Mo2RhTa3 in P4/mmm by DFT (PBEsol) → calculated bandgap 0.0 eV
Cs2IN3 in P4/mbm by DFT (r2SCAN) (remark: doubtful) → harmonic mean of the directional hole effective masses 4.566 m_e